a-HfO2 with OH coverage of 6.7 nm⁻², surface O atom (bonded to 2 H and Hf; donating an H bond to O, donating an H bond to S; 0.3 Å above the adsorbate-free surface's top heavy atom) beside reacted SOCl2 (split into ClO2S (with O from the slab, on Hf) and Cl (on Hf)), θ = 0.84 nm⁻² by r2SCAN+rVV10 (remark: one small patch, and a learned potential made the glass; other products may be lower) -> shortest bond length O-H 0.97 Å, longest bond length O-H 1.00 Å, bond length O-Hf 2.22 Å, hydrogen-bond length from H to its acceptor (donated to O) 1.55 Å, hydrogen-bond length from H to its acceptor (donated to S) 2.64 Å
a-Al2O3 with OH coverage of 7.2 nm⁻², surface O atom (bonded to 2 H; accepting 2 H bonds from O, donating an H bond to O; 0.5 Å above the adsorbate-free surface's top heavy atom) beside reacted MeCHO (bonded to the surface, from which H2O came loose), θ = 0.90 nm⁻² by r2SCAN+rVV10 (remark: one small patch, and a learned potential made the glass; the surface is metastable, as it has a lower form; other products may be lower) -> shortest bond length O-H 0.96 Å, longest bond length O-H 1.00 Å, shortest hydrogen-bond length from H to its acceptor (accepted from O) 1.77 Å, hydrogen-bond length from H to its acceptor (donated to O) 1.66 Å
amorphous InGaZnO4 with 6.9 OH per nm², surface O atom (bonded to 2 H and 2 Zn; donating an H bond to F, donating an H bond to O; 0.1 Å below the adsorbate-free surface's top heavy atom) beside reacted MoF6 (turned into F6MoO (with O from the slab, on In and Zn)), coverage 0.86 per nm² by r2SCAN+rVV10 (remark: one small patch, and a learned potential made the glass; the surface is metastable, as it has a lower form; other products may be lower) -> shortest bond length O-H 0.99 Å, longest bond length O-H 1.01 Å, shortest bond length O-Zn 2.10 Å, longest bond length O-Zn 2.23 Å, hydrogen-bond length from H to its acceptor (donated to O) 1.64 Å, hydrogen-bond length from H to its acceptor (donated to F) 1.65 Å
hydroxylated m-ZrO2(-111) at a bridging OH coverage of 4.5 nm⁻², surface O atom (bonded to 2 H and Zr; donating an H bond to O; 0.9 Å above the adsorbate-free surface's top heavy atom) beside reacted BuPO3H2 (split into C4H10O3P (on Zr) and H (on O)), θ = 0.75 nm⁻² by r2SCAN+rVV10 (remark: other products may be lower) -> shortest bond length O-H 0.97 Å, longest bond length O-H 1.01 Å, bond length O-Zr 2.26 Å, hydrogen-bond length from H to its acceptor (donated to O) 1.63 Å